At the vdW-DF-C09 level, the Hg_{Cu} defect in CaLaCuTe3 (Cmcm, No. 63) (on 1 of 6 sublattice sites) (remark: doubtful: it includes the strain energy of another functional's geometry) shows a ΔE_sub of 0.57 eV. At the SevenNet-0 (machine-learned potential) level, the Br_{B} defect in AlB2-type hafnium diboride (P6/mmm, No. 191) (on 1 of 16 sublattice sites) shows a ΔE_sub of 6.24 eV. At the BEEF-vdW level, Na at the Sc position in rock-salt scandium monoselenide (on 1 of 16 sublattice sites) shows a ΔE_sub of -0.26 eV. According to PET-OMat-S (machine-learned potential), Cu substituting for Ag (next to 10 Ag and 2 Sn) in Ag8Sn (I4/mmm) (1 in 24) has a ΔE_sub of 0.33 eV. At the r²SCAN level, As substituting for Si (6-fold site) in TaMoSi (P-62m) (1 in 9) shows a ΔE_sub of 0.69 eV. At the r²SCAN+rVV10 level, the Ag_{Pd} defect (next to 4 Hf and 8 Pd) in HfPd6Al (P4/mmm, No. 123) (on 1 of 24 sublattice sites) shows a ΔE_sub of 0.78 eV. At the PBEsol level, the Cu_{Cr} defect in TaCrB4 (P6/mmm, No. 191) (on 1 of 4 sublattice sites) shows a ΔE_sub of 2.09 eV. At the PBEsol level, Sn substituting for Al (next to 8 Al and 4 Ta) in Ta4Al5 (I4/mmm) (1 in 15) shows a ΔE_sub of 0.98 eV.